At the DFT-r2SCAN level, a neutral Al vacancy (site 2 of 2) in Al2SnWO8 [Cm] (36-atom cell) shows a total spin magnetic moment of the cell of 3 μB and a largest on-site spin moment of 0.430 μB.

At the PET-OMat-S (machine-learned potential) level, FeCo₄Ni₈ [C2/m, #12] (remark: without LO-TO splitting) shows a highest Γ-point phonon frequency of 278 1/cm.

According to DFT-HSE06, Fe₄Co(010) surface [Fmmm, #69] (thickness t = 5.9 Å) has a near-Fermi-level density of states (DOS, window half-width ≈ 0.2 eV) of 0.415 states/eV per atom, a spin polarisation near the Fermi level of -56.38 % and a largest on-site spin moment of 3.163 μB.

At the DFT-HSE06 level, Si₂CN₄ [Pc, #7] shows a length of lattice vector a of 7.362 Å, a cell length b of 5.481 Å and a c-axis lattice parameter of 4.854 Å.